First-principles data

Q: What does PET-MAD corrected by r2SCAN, by classical dynamics give for Hg2BiF7 (space group Cc) (element: F, temperature: 800, vacancies: 0)?
A: The log₁₀ F tracer diffusivity (or upper bound) in the defect-free crystal at 800 K from MD with a DFT-corrected potential is -5.14 cm²/s, the log₁₀ of the 800 K F ionic conductivity σ (defect-free lattice, may be an upper limit) is 0.26 log₁₀ of S/cm and the Arrhenius barrier E_act for F diffusion in the ideal crystal, by MD with a DFT-corrected force field is 0.36 eV.

Q: What does PET-MAD corrected by r2SCAN, by classical dynamics give for BiPb2F7 (space group Cm) (element: F, temperature: 800, vacancies: 0)?
A: The log₁₀ F tracer diffusivity (or upper bound) in the defect-free crystal at 800 K from MD with a DFT-corrected potential is -4.88 cm²/s, the log₁₀ of the 800 K F ionic conductivity σ (defect-free lattice, may be an upper limit) is 0.43 log₁₀ of S/cm and the Arrhenius barrier E_act for F diffusion in the ideal crystal, by MD with a DFT-corrected force field is 0.27 eV.

Task: estimate the PET-MAD corrected by r2SCAN, by classical dynamics result for CdPb2F6 (space group Immm) (element: F, temperature: 800, vacancies: 0).
Answer: log₁₀ F tracer diffusivity (or upper bound) in the defect-free crystal at 800 K from MD with a DFT-corrected potential -4.89 cm²/s, log₁₀ of the 800 K F ionic conductivity σ (defect-free lattice, may be an upper limit) 0.36 log₁₀ of S/cm and Arrhenius barrier E_act for F diffusion in the ideal crystal, by MD with a DFT-corrected force field 0.29 eV

Q: What does PET-MAD corrected by r2SCAN+U, by classical dynamics give for rubidium hexafluoronickelate(IV) (space group Fm-3m) (remark: an upper limit)?
A: The log₁₀ F tracer diffusivity (or upper bound) in the defect-free crystal at 800 K from MD with a DFT-corrected potential is -8.50 cm²/s and the log₁₀ of the 800 K F ionic conductivity σ (defect-free lattice, may be an upper limit) is -3.59 log₁₀ of S/cm.

Task: estimate the PET-MAD corrected by r2SCAN, by classical dynamics result for RbPbF3 (space group R3c) (element: F, temperature: 800, vacancies: 0).
Answer: log₁₀ F tracer diffusivity (or upper bound) in the defect-free crystal at 800 K from MD with a DFT-corrected potential -5.60 cm²/s, log₁₀ of the 800 K F ionic conductivity σ (defect-free lattice, may be an upper limit) -0.86 log₁₀ of S/cm and Arrhenius barrier E_act for F diffusion in the ideal crystal, by MD with a DFT-corrected force field 0.40 eV

Q: What does PET-MAD corrected by r2SCAN, by classical dynamics give for PaSrF7 (space group P21/m) (element: F, temperature: 800, vacancies: 0)?
A: The log₁₀ F tracer diffusivity (or upper bound) in the defect-free crystal at 800 K from MD with a DFT-corrected potential is -5.35 cm²/s, the log₁₀ of the 800 K F ionic conductivity σ (defect-free lattice, may be an upper limit) is -0.50 log₁₀ of S/cm and the Arrhenius barrier E_act for F diffusion in the ideal crystal, by MD with a DFT-corrected force field is 0.13 eV.

Task: estimate the PET-MAD corrected by r2SCAN, by classical dynamics result for KBiF4 (space group P4/mmm) (element: F, temperature: 800, vacancies: 0).
Answer: log₁₀ F tracer diffusivity (or upper bound) in the defect-free crystal at 800 K from MD with a DFT-corrected potential -5.13 cm²/s, log₁₀ of the 800 K F ionic conductivity σ (defect-free lattice, may be an upper limit) 0.08 log₁₀ of S/cm and Arrhenius barrier E_act for F diffusion in the ideal crystal, by MD with a DFT-corrected force field 0.31 eV

Q: What does PET-MAD corrected by r2SCAN, by classical dynamics give for KPbLaF6 (space group Imm2) (element: F, temperature: 800, vacancies: 0)?
A: The log₁₀ F tracer diffusivity (or upper bound) in the defect-free crystal at 800 K from MD with a DFT-corrected potential is -5.93 cm²/s and the log₁₀ of the 800 K F ionic conductivity σ (defect-free lattice, may be an upper limit) is -1.12 log₁₀ of S/cm.

Task: estimate the PET-MAD corrected by r2SCAN, by classical dynamics result for CsZrSnF7 (space group P-1) (element: F, temperature: 800, vacancies: 0).
Answer: log₁₀ F tracer diffusivity (or upper bound) in the defect-free crystal at 800 K from MD with a DFT-corrected potential -5.20 cm²/s and log₁₀ of the 800 K F ionic conductivity σ (defect-free lattice, may be an upper limit) -0.24 log₁₀ of S/cm

Task: estimate the PET-MAD corrected by r2SCAN, by classical dynamics result for BaPb3ZnF10 (space group Cm) (element: F, temperature: 800, vacancies: 0).
Answer: log₁₀ F tracer diffusivity (or upper bound) in the defect-free crystal at 800 K from MD with a DFT-corrected potential -5.61 cm²/s, log₁₀ of the 800 K F ionic conductivity σ (defect-free lattice, may be an upper limit) -0.35 log₁₀ of S/cm and Arrhenius barrier E_act for F diffusion in the ideal crystal, by MD with a DFT-corrected force field 0.56 eV